Calculated properties

crystal & space group & case & functional & remark & result \\
\hline
cadmium diphosphide & No. 98 & - & rSCAN & doubtful: it includes the strain energy of another functional's geometry & E$_{form}$ -0.17 eV atom⁻¹ \\
ZrMn$_4$Al$_8$ & No. 139 & at 8 GPa & PET-OMat-S (machine-learned potential) & - & atomic volume 13.5 Å3/atom \\